First-principles data

At the DFT-PBEsol level, inverse perovskite Ba3PbO (-2.4% isotropic strain within the (001) plane) shows an energy relative to the unstrained cell of 10.92 meV/atom and a mean in-plane stress, positive in tension of -2.356 GPa. According to DFT-PBEsol, Mg2Zn5O7 in R3m (+0.5% biaxial strain in the (10-10) plane) has an energy relative to the unstrained cell of 0.296 meV/atom and a mean in-plane stress, positive in tension of 0.933 GPa. At the DFT-PBEsol level, ordered Hf0.25Zr0.75O2 in P-4m2 (+1.6% isotropic strain within the (110) plane) shows an energy relative to the unstrained cell of 6.684 meV/atom and a mean in-plane stress, positive in tension of 6.117 GPa. According to EAM (force field), L12 Ni3Fe in Pm-3m (-1% isotropic strain within the (001) plane) has an energy relative to the unstrained cell of 1.149 meV/atom and a mean in-plane stress, positive in tension of -1.728 GPa. At the DFT (LDA) level, antifluorite K2Te (+4.5% shear deformation between [001] and [110]) shows an energy relative to the unstrained cell of 1.898 meV/atom and a shear stress of 0.329 GPa. At the r2SCAN+rVV10 level, ordered CuZnAs0.25P0.75 in P-43m (+1.5% isotropic strain within the (001) plane) (remark: doubtful) shows an energy relative to the unstrained cell of 1.918 meV/atom. According to DFT (LDA), GaAlN2 in P3m1 (+2% uniaxial strain along [11-20], other dimensions held) has an energy relative to the unstrained cell of 4.601 meV/atom and a uniaxial stress, positive in tension of 7.292 GPa. At the PET-OMAD-S+D3(BJ) (machine-learned potential) level, Hf3ZrS5Se3 in Pm (+4.5% uniaxial strain along [100]) shows an energy relative to the unstrained cell of 14.92 meV/atom and a uniaxial stress, positive in tension of 5.049 GPa. At the GFN1-xTB (tight binding) level, In5AlP5As in P3m1 (ε_[1-100] = +2.4%, uniaxial) shows an energy relative to the unstrained cell of 3.048 meV/atom and a uniaxial stress, positive in tension of 1.618 GPa. According to MACE-MPA-0 (machine-learned potential), Ge5Si9 in C2 (biaxially strained by +1.6% in the (001) plane, cell otherwise fixed) has an energy relative to the unstrained cell of 6.021 meV/atom and a mean in-plane stress, positive in tension of 2.724 GPa. According to PET-OMat-S (machine-learned potential), a 2D form of ordered GeTe0.5Se0.5 (uniaxial strain εxx = +1%, x ∥ shortest lattice vector) has an energy relative to the unstrained cell of 0.433 meV/atom and a uniaxial stress, positive in tension of 0.265 N/m. At the DFT (LDA) level, Cd2AsI in P3m1 (+4.5% shear deformation between [0001] and [1-100]) shows an energy relative to the unstrained cell of 0.546 meV/atom and a shear stress of 0.120 GPa. At the DFT-PBE level, Si4GeC3 in P-43m (ε_[111] = -2%, uniaxial) shows an energy relative to the unstrained cell of 4.821 meV/atom and a uniaxial stress, positive in tension of -6.175 GPa. According to PBE+D3(BJ), ordered Mo0.75W0.25S1.25Se0.75 in P3m1 (-1.6% isotropic strain within the (0001) plane) has an energy relative to the unstrained cell of 8.203 meV/atom and a mean in-plane stress, positive in tension of -4.465 GPa. At the DFT-PBE level, Ti12In2TlSn in P-6m2 (uniaxial ε_[0001] = +2.25%, ε⊥ = 0) (remark: doubtful: it includes the strain energy of another functional's geometry) shows an energy relative to the unstrained cell of -7.357 meV/atom. At the PBEsol+D3 level, BPS4 in I222 (+1.2% isotropic strain within the (001) plane) shows an energy relative to the unstrained cell of 1.550 meV/atom and a mean in-plane stress, positive in tension of 1.024 GPa. According to DFT-PBE, ordered ZnS0.6Se0.2Te0.2 in R3m (biaxially strained by -3.6% in the (0001) plane, cell otherwise fixed) has an energy relative to the unstrained cell of 29.41 meV/atom and a mean in-plane stress, positive in tension of -6.025 GPa. At the DFT-PBEsol level, Ga3AlO6 in Cm (+2% uniaxial strain along [010], other dimensions held) shows an energy relative to the unstrained cell of 3.945 meV/atom and a uniaxial stress, positive in tension of 6.523 GPa. According to MACE-MPA-0 (machine-learned potential), mohite (Cu2SnS3) (ε_[010] = -1.6%, uniaxial) has an energy relative to the unstrained cell of 1.052 meV/atom and a uniaxial stress, positive in tension of -1.024 GPa. At the rigid-ion Morse (force field) level, SnSiO4 in P2 (-2% biaxial strain in the (001) plane) shows an energy relative to the unstrained cell of 1.472 meV/atom and a mean in-plane stress, positive in tension of -0.799 GPa. According to DFT-PBE, Pb5SSeTe3 in I4mm (+1.6% uniaxial strain along [001]) has an energy relative to the unstrained cell of 1.092 meV/atom and a uniaxial stress, positive in tension of 0.608 GPa. At the PET-OMat-S (machine-learned potential) level, GeC5 in P3m1 (+2.4% isotropic strain within the (0001) plane) shows an energy relative to the unstrained cell of 15.89 meV/atom and a mean in-plane stress, positive in tension of 12.56 GPa. At the PET-OMat-S (machine-learned potential) level, spinel Ni2GeO4 (-1.6% isotropic strain within the (001) plane) shows an energy relative to the unstrained cell of 4.629 meV/atom and a mean in-plane stress, positive in tension of -4.647 GPa. According to PET-MAD-S 1.6 (machine-learned potential), PdNiGe2 in P21/m (+1% biaxial strain in the (001) plane) has an energy relative to the unstrained cell of 1.585 meV/atom and a mean in-plane stress, positive in tension of 1.692 GPa.